Calculated properties

Task: estimate the LAK on r²SCAN geometries result for an O atom (bonded to 3 In; 2.77 Å from the defect) at interstitial H (charge -1; as H on metal; nearest metals In at 1.9 Å, In at 2.1 Å, In at 2.9 Å, In at 3.3 Å and In at 3.4 Å) in In₂O₃ (amorphous) (remark: such values missed their lab check; a learned potential made the glass; usually not the lowest form at this charge).
Answer: quadrupole coupling C_Q of ¹⁷O 4.49 MHz